Compound & Symmetry & System & Functional & Remark & Formation enthalpy [eV] \\
\hline
Ga$_{4}$Au$_{7}$Y$_{3}$ & P$\bar{1}$ & neutral missing Au atom (next to 6 Au, 2 Ga and 4 Y), supercell size: 28 atoms, reference: pure elements & DFT (PBEsol) & doubtful: a label or description may not fit the structure that was computed & 0.89 \\
Ba2Zn4Ga3Si & P-4m2 & neutral Ga vacancy (4-fold site), 30-atom cell, from the pure elements & DFT (PBEsol) & - & 0.68 \\
GaCuSrN & P4/nmm & neutral missing Sr atom, supercell size: 32 atoms, reference: pure elements & PET-OMat-S (machine-learned potential) & - & 3.98 \\
CoRuSr$_{2}$O$_{6}$ & C2/m & neutral missing Co atom, supercell size: 40 atoms, reference: pure elements & r²SCAN+rVV10 & doubtful: it includes the strain energy of another functional's geometry & 4.72 \\
LaScGa2 & Fm-3m & neutral H interstitial, 32-atom cell, from the pure elements & rev-vdW-DF2 & doubtful: it includes the strain energy of another functional's geometry & 0.17 \\
Pb$_{2}$InLiO$_{6}$ & R3 & neutral In antisite on the Pb site (site 2 of 2), supercell size: 30 atoms, reference: pure elements & r²SCAN+rVV10 & doubtful: it includes the strain energy of another functional's geometry & -0.04 \\
Cu$_{6}$Pt & R$\bar{3}$m & neutral missing Pt atom, supercell size: 28 atoms, chemical potential limit: Cu-rich & PET-OMat-S (machine-learned potential) & - & 1.01 \\
Y8GeAs4S3 & R-3m & neutral S vacancy, 32-atom cell, from the pure elements & DFT (PBEsol) & - & 4.74 \\
ReMo$_{3}$S$_{6}$Se$_{2}$ & Pmm2 & neutral missing Mo atom (next to 2 S and 4 Se), supercell size: 24 atoms, reference: pure elements & PET-OMat-S (machine-learned potential) & doubtful: it includes the strain energy of another functional's geometry & 5.04 \\
In$_{3}$Sc$_{2}$YN$_{6}$ & P4/mmm & neutral missing Sc atom, supercell size: 48 atoms, reference: pure elements & r²SCAN+rVV10 & - & 9.14 \\
Bi$_{2}$AuY & P4/mmm & neutral Y antisite on the Bi site, supercell size: 32 atoms, reference: pure elements & r²SCAN+SOC & - & -1.99 \\
Pt$_{2}$FeTi & P4/mmm & neutral missing Pt atom, supercell size: 32 atoms, reference: pure elements & r2SCAN meta-GGA & doubtful & 2.91 \\
Sn$_{3}$Ta$_{2}$Se$_{10}$ & P$\bar{1}$ & neutral missing Ta atom, supercell size: 30 atoms, reference: pure elements & HSE06+D3(BJ) & doubtful: it includes the strain energy of another functional's geometry & 4.29 \\
Ga$_{8}$As$_{5}$Sb$_{3}$ & Pmm2 & neutral missing Ga atom (site 3 of 6), supercell size: 32 atoms, reference: pure elements & r2SCAN meta-GGA & - & 3.16 \\
Pd3Sb2S2 & I213 & neutral Sb vacancy, 28-atom cell, from the pure elements & DFT (PBEsol) & - & 0.99 \\
GaIn$_{6}$P$_{4}$As$_{3}$ & Cm & neutral As antisite on the In site (site 5 of 6), supercell size: 42 atoms, reference: pure elements & MACE-MPA-0 (machine-learned potential) & - & 1.30 \\
InLa$_{2}$Ge & Amm2 & neutral missing La atom (next to 4 Ge and 3 In), supercell size: 28 atoms, reference: pure elements & HSE06 hybrid DFT & doubtful: it includes the strain energy of another functional's geometry & 3.09 \\
Pt4S3Se5 & - & neutral S vacancy (site 2 of 3) in a sheet, 36-atom cell, from the pure elements & HSE06 hybrid DFT & - & 2.19 \\
Ni$_{5}$Pd$_{2}$Fe & Pbam & neutral Fe antisite on the Ni site (site 3 of 3), supercell size: 32 atoms, reference: pure elements & PET-OMat-S (machine-learned potential) & - & -0.07 \\
Ta2Ru3In & P4/mmm & neutral In vacancy, 24-atom cell, from the pure elements & DFT (PBEsol) & - & 1.45 \\
SrGeV$_{2}$O$_{8}$ & P$\bar{3}$ & neutral missing O atom (1-fold site), supercell size: 36 atoms, reference: pure elements & r2SCAN meta-GGA & - & 4.32 \\
GaNb$_{4}$Te$_{6}$Se$_{2}$ & Imm2 & neutral missing Nb atom (next to 3 Nb, 1 Se and 5 Te), supercell size: 26 atoms, reference: pure elements & SevenNet-l3i5 (machine-learned potential) & - & 1.88 \\
Co2PtNiAl4 & R-3m & neutral Co vacancy, 32-atom cell, from the pure elements & DFT (PBEsol) & - & 0.34 \\
Ni$_{4}$RhTa & F$\bar{4}$3m & neutral missing Ta atom, supercell size: 24 atoms, reference: pure elements & MACE-MPA-0 (machine-learned potential) & - & 4.84 \\